With r²SCAN+rVV10, we obtain for the band of the antisymmetric Mo-C stretch of C bonded to Mo and O (mixed with the skeletal bend at C bonded to Mo and O; 2 modes per cell) at the reacting site after the step Mo(CO)6 → Mo(CO)5* + CO* on clean W(110) surface (slab model with a cell area of 1.1 nm²) (remark: such values missed their lab check in r2SCAN+rVV10; the product may have lower forms) a harmonic wave number of the lowest-energy mode in the band of 385 cm⁻¹ and a harmonic frequency ω of the band's highest-frequency mode of 395 cm⁻¹.

Calculations on La_{Zn} in zinc blende ZnS (dopant-favourable growth limit, (Δμ_La, Δμ_Zn) = (-3.33, -0.01) eV with respect to the elements) with r²SCAN with HSE06 band edges (remark: not converged with the cell's size; not checked against measurements) yield a charge-state +1 formation energy (E_F at the VB maximum) of 0.12 eV, a charge-state -1 formation energy (E_F at the VB maximum) of 7.04 eV and a midgap formation energy of 1.81 eV.

Calculations on an isolated [110] nanowire with a diameter of 0.44 nm, made of Mo3Al (Pm-3n, no. 223) (7 atoms per unit cell, composition Al2Mo5) with RPBE on rescaled r²SCAN geometries (remark: not checked against measurements) yield an energy per atom relative to the bulk crystal at 0 K (excess atoms referenced to Al metal) of 2.178 eV atom⁻¹ and a surface energy per nominal area at 0 K (excess atoms referenced to Al metal) of 2.49 J/m^2.

With rev-vdW-DF2, we obtain for adsorbed RuH(PF3)2 on Al/Ru-terminated RuAl(110) (remark: some starts fell apart, so it may be short-lived) an internal Ru-H bond length of the adsorbate of 1.69 Å.

Calculations on a C atom (in C8H20N2Si; bonded to 3 H and C; one of 4 alike) of reacted SiH2(NEt2)2 (split into C8H20N2Si (on Ir) and 2 × H (on Ir)) on clean Ir(111) surface (adsorbed at a surface density of 0.63 × 10¹⁴ per cm²) with r²SCAN ΔSCF on r²SCAN+rVV10 geometries (remark: not checked against measurements; other products may be lower) yield an initial-state part of the C 1s shift (relative to C bonded to 3 H and C in gaseous SiH2(NEt2)2, after adding the adsorbate-free surface's work function) of 1.57 eV.

With HSE06, we obtain for a Hf atom (bonded to 6 O at 1.95 to 2.40 Å and 1 F at 2.43 Å; bonded to the added F; 2.2 Å into the amorphous HfO2 from the interface) at a Ge dangling bond (backed by three Ge) with added F (charge 0; at the interface) in a stack of Ge(001) with an overlayer of HfO2 (remark: one small model of the interface) a ground-state IAO charge of Hf of 1.60 e.

With HSE06, we obtain for V_O near an interface of Hf0.5Zr0.5O2/SiO2/Si(001) (0.9 Å into amorphous SiO2 from interface 2, the first SiO2/Hf0.5Zr0.5O2 interface, site bonded to 1 Si + 1 Zr) (remark: one site in one model; shallow levels aren't counted; includes a wider rearrangement of the stack) a stable defect charge state q from VBM to CBM of Si of 2 e.

With r²SCAN on r²SCAN+rVV10 geometries, we obtain for an O atom (in ClMoO2; bonded to Mo) of the adsorbed product of the step N-H* + MoO2Cl2 → N-MoO2Cl* + HCl on aminated monoclinic HfO2(001), with 3.8 bridging NH2 and 3.8 bridging OH per nm² (coverage 0.95 per nm²) (remark: the surface is metastable, as it has a lower form; the product may have lower forms) a gain in QTAIM electron population of the adsorbate due to the core hole (exaggerates the charge transfer) of 0.40.

With r2SCAN, we obtain for an additional cobalt atom in the amorphous Sc2O3 matrix (charge state +2, ground-state site in each structural model, averaged over models) (remark: this method missed its lab check; a learned potential made the glass) a nearest-neighbour distance from Co of 1.91 Å.

With r2SCAN, we obtain for an O atom (bonded to 2 In and 2 Zn; to 1 In and 2 Zn without the defect; 3.76 Å from the defect) at an O vacancy (charge 0; the missing O was bonded to 4 Zn; nearest metals Zn at 1.2 Å, Zn at 1.5 Å, Zn at 2.6 Å, Zn at 3.0 Å and Zn at 3.0 Å) in amorphous In-Zn oxide (In:Zn = 1:3) (remark: such values missed their lab check; a learned potential made the glass; it may ionize in a larger cell; includes a lasting rearrangement of the glass) a ¹⁷O quadrupole coupling C_Q (eQV_zz/h) of -0.94 MHz and an EFG asymmetry parameter η of 0.46.

With r²SCAN-D4//ωB97X-D3(BJ), we obtain for the product complex of the gas-phase ligand exchange InCl3 + Al(N(CH3)2)3 → In(N(CH3)2)Cl2 + Al(N(CH3)2)2Cl (singlet) (remark: not checked against measurements) an enthalpy relative to the separated reactants at 298 K of -239.6 kJ/mol.

With r²SCAN-D4/SMD//B3LYP-D4, we obtain for the oxidation of the Si-Si bond in the SiGe cluster model Si(OH)3-Si(SiH3)2GeH3 by aqueous H2O2 (3 addl. explicit H2O, 1 M etchant, alt. path (not lowest found), stepwise oxidation) (remark: this method missed its lab check) an effective activation Gibbs energy at 25 °C (maximum rise above the lowest preceding minimum, reactants included) of 57.6 kJ/mol.

With RPBE on r²SCAN geometries, we obtain for Nb_{Ni} in Ni2Al3 (P-3m1, no. 164) (chemical potentials bounded by the elemental phases or spontaneous vacancy formation, competing compounds not considered) (remark: not checked against measurements; may not be converged with the cell's size) a solution energy of Nb under Ni-rich conditions, relative to bulk Nb of 3.51 eV and a solution energy of Nb under Al-rich conditions, relative to bulk Nb of 2.03 eV.

With B3LYP-D4/C-PCM, we obtain for the intermediate in the aqueous cleavage of the Si-Br bond of Si(SiH3)3-Br (a cluster model of silicon after a halogen's etch) by F⁻ (4 further explicit waters, etchant at 1 mol/L, associative path; at this point: adduct) a length of the Si–Br bond to the leaving group of 2.945 Å, a Si-F bond length (entering group) of 1.716 Å and an angle between the newly formed bond and the leaving-group bond of 179 degrees.

Calculations on LaCu2Si2 (I4/mmm, no. 139) ((111) surface orientation, in-plane transport direction orthogonal to [1-10], no grain boundaries, purely diffuse surface scattering) with r²SCAN + a Boltzmann size-effect model (remark: not checked against measurements; its bulk resistivity comes from a calculation that missed its lab check) yield a thin-film resistivity at 295 K and 5 nm thickness of 24.3 μΩ-cm, a thin-film resistivity at 295 K and 10 nm thickness of 18.6 μΩ-cm and a thin-film resistivity at 295 K and 20 nm thickness of 15.4 μΩ-cm.

Calculations on As_{S} in ordered ZnSe0.25S0.75 (P-43m, no. 215) (chemically ordered alloy) with DD-RSH-CAM (remark: this method missed its lab check) yield a highest stable defect charge state of 2 e and a lowest charge state that is stable of -1 e.

Calculations on the reaction Ru(C6H6)(tmm)* → Ru(CH2C(CH)CH2)(C6H6)* + H* on Ru(0001) precovered with 10.1 H per nm² (1.59 nm² cell, tmm: trimethylenemethane) with harmonic transition-state theory on optB88-vdW//rev-vdW-DF2 (remark: the same calculation in rev-vdW-DF2 missed its lab check on clean surfaces' barriers; the search may have missed a lower arrangement of the layer; may be too fast, as any rise to the separated fragments isn't counted) yield a log10 k_fwd (s⁻¹) at 200 °C of 7.8, a log10 k_fwd (s⁻¹) at 300 °C of 8.6 and a log10 k_fwd (s⁻¹) at 400 °C of 9.3.

With r²SCAN+rVV10//rev-vdW-DF2, we obtain for the reaction CH3CH* → CH3* + CH* on Rh(100) (remark: not checked against measurements) a reaction energy E_rxn, non-interacting separate adsorbates of -0.56 eV.

With r2SCAN, we obtain for AlAs (F-43m) (under a constant hydrostatic pressure of 4 GPa, in tension along [111], other stresses relaxed, stress and strain counted from the hydrostatic state) a volume change at 1% tensile strain of 0.6 %, a volume change at 2.5% tensile strain of 1.4 %, a volume change at 5% tensile strain of 2.8 %, a volume change at 7.5% tensile strain of 4.4 %, a volume change at 10% tensile strain of 6.0 % and a volume change at 12.5% tensile strain of 7.8 %.

With r²SCAN+rVV10, we obtain for the etch reaction LiF(s) + Hacnac(g) → Li(acnac)(g) + HF(g) (acnac = 4-iminopent-2-en-2-olate) of bulk solid phase of LiF (Fm-3m) an overall reaction energy per removed atom of 2.71 eV.

With rev-vdW-DF2//r²SCAN+rVV10, we obtain for the reaction NH3 → NH2* + H* (dissociative adsorption) on bare Ni(111) (0.83 nm² cell) (remark: r2SCAN+rVV10 missed its lab check on barriers) an E_a from the adsorbed state of 1.27 eV, a transition state energy with respect to the isolated reactants of 0.31 eV and an activation energy of the reverse reaction of 1.17 eV.

With RPBE, we obtain for diffusion of the pair of substitutional Si and a vacancy on Al sites along the coincidence interface of Al-terminated θ-CuAl2(001) with O-terminated α-quartz SiO2(0001) (commensurate 3:5 interface supercell, rotated 15°, SiO2 strained 3.5%/-0.4%) (remark: the same calculation in r2SCAN missed its lab check; an idealized interface) a ΔE_seg (reference: same defect in bulk CuAl2, negative = segregation favored) of -1.76 eV.

Calculations on an O atom (bonded to 1 Ga and 3 Zn; 3.37 Å from the defect) at an O vacancy holding one H (charge +1; as H on metal; the missing O was bonded to 2 Ga and 1 Zn; nearest metals Zn at 1.9 Å, Ga at 2.0 Å, Ga at 2.4 Å, Zn at 3.2 Å and Ga at 3.3 Å) in amorphous Ga-Zn oxide (Ga:Zn = 1:2) with r2SCAN (remark: not checked against measurements; a learned potential made the glass; without the cell's charged background, about 0.2 eV higher per unit of positive charge; with the core hole its sign may differ) yield an initial-state O 1s core-level shift (CLS) from the mean O binding energy in the defect-free film of 0.40 eV and an initial-state ΔBE(O 1s) vs. the same atom without the defect of 0.15 eV.

Calculations on Be on Ga's site next to a vacancy of N in wurtzite GaN (P63mc) (in its lowest form at each charge) with HSE06 (remark: not checked against measurements) yield a V_rel (q = +2, E_F = VBM) of 3.4 Å^3, a relaxation volume of the defect with charge +2, electron chemical potential at the CBM of 15.6 Å^3, a slope of defect formation energy vs. (001) biaxial tensile strain, charge state +2, Fermi level at VBM of -142 meV/%, a lowest slope of formation energy vs. tensile strain among defect orientations, uniaxial stress along [100], charge +2, Fermi level at the valence band maximum of -61 meV/% and a formation energy change per unit tensile strain under [100] uniaxial stress, highest value over orientations, q = +2, E_F at the valence band maximum of -22 meV/%.